First-principles data

- Xe (space group Fm-3m, cubic): rVV10 electron effective mass 0.35 electron masses
- BaSr2MgP2O (space group I4mm, tetragonal): TASK electron effective mass 0.38 electron masses
- TlHBr2 (space group I4/mcm), +4.5% shear strain between [110] and [001]: DFT (r2SCAN) electron effective mass 0.32 electron masses
- ordered Rb1.5Na0.5AuAs (space group Pm, monoclinic): DFT (PBEsol) electron effective mass 0.31 electron masses
- ordered Zn0.5Mg0.5Se (space group Cm, monoclinic), Cm order: DFT (r2SCAN) electron effective mass 0.17 electron masses
- Pb2ScBiSn2O9 (space group Cmmm, orthorhombic): MS2 electron effective mass 0.40 electron masses
- In2B3N5 (space group I-4m2), at 8 GPa: TASK electron effective mass 0.26 electron masses
- ordered TlAlSe0.5S1.5 (space group C2/m, monoclinic): DFT (PBEsol) electron effective mass 0.79 electron masses
- Kr (space group Fm-3m, cubic), at 8 GPa: rVV10 electron effective mass 0.33 electron masses; vs expt.: Kr (solid, Fm-3m) at ambient pressure: electron mass 0.5 m_e (from Wannier series of methyl iodide impurity, impurity absorption spectra)
- CB4Cl6O (space group R3m, rhombohedral), at 1 GPa: GLLB-SC electron effective mass 3.59 electron masses
- ordered Cs2Rb2Zn0.5Hg0.5Bi2 (space group C2/m, monoclinic): DFT (r2SCAN) electron effective mass 0.25 electron masses
- K2HfPoO6 (space group Fm-3m): hybrid DFT (HSE06) electron effective mass 0.35 electron masses
- ordered Rb0.5K0.5CO (space group Cmcm, orthorhombic), +1.5% uniaxial strain along [010]: DFT-LDA electron effective mass 0.64 electron masses
- Sr2Ca2Sb2Se (space group I4/mmm, tetragonal): DFT (r2SCAN) electron effective mass 0.30 electron masses
- NaBaHfNbO6 (space group F-43m, cubic): DFT (PBEsol) electron effective mass 0.48 electron masses
- KAuCdS2 (space group P2/c, monoclinic), -0.5% uniaxial strain along [100]: DFT (r2SCAN) electron effective mass 0.42 electron masses
- C32H30O8S2 (space group P-1, triclinic), at 1 GPa: HISS (remark: doubtful: the k-points may have missed a band edge, or a crossing of bands) electron effective mass 3.56 electron masses
- Au2HgSiS3Se (space group Cm): hybrid DFT (HSE06) electron effective mass 0.34 electron masses
- NaLiZnO2 (space group P3m1), -1.2% uniaxial strain along [0001]: DFT (r2SCAN) electron effective mass 0.32 electron masses
- GaAl4PAs4 (space group R3m), on the lattice of InAl4PAs4: HLE17 electron effective mass 0.11 electron masses
- RbSeO2F (space group P21/m, monoclinic), -1.6% biaxial strain in the (001) plane: DFT (r2SCAN) (remark: doubtful) electron effective mass 1.07 electron masses
- C7H5Cl2NO2 (space group P-1), on the lattice of C7H5Br2NO2: HSE06+D3(BJ) (remark: doubtful) electron effective mass 5.25 electron masses
- ordered Cd0.5Mg0.5O (space group I-42d, tetragonal): DFT (r2SCAN) electron effective mass 0.27 electron masses
- Rb3CoH6 (space group Fm-3m, cubic), +2.4% biaxial strain in the (111) plane: TASK electron effective mass 0.84 electron masses